{"compound": "PdF2-type MgF₂", "system": "at a pressure of 10 GPa", "expt.": "MgF2 (P42/mnm) at ambient pressure: static permittivity = 5 (bulk value)", "method": "GGA-PBEsol", "static dielectric constant": 11}
{"compound": "KInS₂", "space_group": "R3̄m", "system": "ε_biax = +0.75% in the (0001) plane", "method": "GGA-PBEsol", "static dielectric constant": 13}
{"compound": "CaF₂", "space_group": "Fm3̄m", "expt.": "static permittivity = 6.81 (fluorite, at 1 MHz)", "method": "DFT-LDA", "static dielectric constant": 7}
{"compound": "InGa₃N₄", "space_group": "Pm", "method": "GGA-PBE", "remark": "doubtful", "static dielectric constant": 12}
{"compound": "BeBr2", "space_group": "Ibam", "system": "-3% uniaxial strain along [001]", "method": "PBE+D3(BJ)", "static dielectric constant": 4}
{"compound": "BeZnSeTe", "space_group": "Pmm2", "system": "ε_biax = +1.2% in the (100) plane", "method": "PBE+D3(BJ)", "static dielectric constant": 16}
{"compound": "cubic perovskite CsMgF₃", "system": "in the RbMgF₃ lattice", "method": "GGA-PBE", "static dielectric constant": 6}
{"compound": "CuAu-ordered GaAlN₂", "system": "uniaxial [001] strain of -1%", "method": "GGA-PBEsol", "static dielectric constant": 9}